crystal & space group & theory & energy of formation [eV per atom] \\
\hline
Ag4Zn2Br7Cl & P-43m, cubic & r2SCAN & -0.7 \\
LiVO2(OH)2 & P1, triclinic & r2SCAN+rVV10 & -1.9 \\